Simulation summary

r2SCAN+rVV10 predicts that a Si atom (bonded to 3 C and N; Si-C 1.85 to 1.89 Å, Si-N 1.89 Å) of intact adsorbed SiMe3(NHSiMe3) on bare (0001) β-Si₃N₄ (θ = 0.67 nm⁻²) (remark: the surface is metastable, as it has a lower form; at best metastable, as a reacted form is lower) has a perpendicular height above the outermost heavy atom of the adsorbate-free substrate of 2.6 Å. r2SCAN+rVV10 predicts that an F atom (in F4W; bonded to W; F-W 1.93 Å; one of 2 alike) of the adsorbed product of the step WF5* → WF4* + F* (earlier: WF6 dissociates at its bond to F) on bare Ge(100), with buckled dimers (p(2×2)) (coverage 0.78 per nm²) (remark: the product may have lower forms) has a perpendicular height above the outermost heavy atom of the adsorbate-free substrate of 0.3 Å. r2SCAN+rVV10 gives an F atom (bonded to 2 Hf of the surface; F-surface Hf 2.11 to 2.12 Å) of reacted hexafluorobutadiene (split into C4F4 (on Hf and O) and 2 × F (on Hf)) on bare monoclinic HfO2(001) (coverage 0.95 per nm²) (remark: the surface is metastable, as it has a lower form; other products may be lower) a perpendicular height above the outermost heavy atom of the adsorbate-free substrate of 0.1 Å.